{"formula": "NbW2S3Te3", "sg": "Cm, #8", "xc": "rVV10", "formation energy per atom [eV per atom]": -0.52}
{"formula": "C13H6S12", "sg": "P-1, #2", "xc": "rVV10", "formation energy per atom [eV per atom]": 0.13}
{"formula": "MoAgPt", "sg": "Cmmm", "xc": "r2SCAN", "formation energy per atom [eV per atom]": 0.10}
{"formula": "AgNaIn2Te4", "sg": "I-42m, #121", "xc": "r2SCAN", "formation energy per atom [eV per atom]": -0.53}
{"formula": "V4Fe5Ge", "sg": "P4/mmm, #123", "xc": "WC", "formation energy per atom [eV per atom]": -0.19}
{"formula": "ZrPdCuIn", "sg": "F-43m, #216", "xc": "RPA@r²SCAN", "formation energy per atom [eV per atom]": -0.56}
{"formula": "HfZr7C4N", "sg": "R3m, #160", "xc": "MS-PBEl", "formation energy per atom [eV per atom]": -0.94}
{"formula": "RbBeP", "sg": "P6_3/mmc, #194", "xc": "PET-OMAD-S (machine-learned potential)", "formation energy per atom [eV per atom]": -0.38}